{"compound": "TaNb3Mo4", "space_group": "Pmmm", "system": "+1.6% uniaxial strain along [010]", "method": "SCAN+rVV10", "volume per atom [A^3/atom]": 17}
{"compound": "Li2MgGeSe4", "space_group": "I-4", "method": "WC", "volume per atom [A^3/atom]": 24}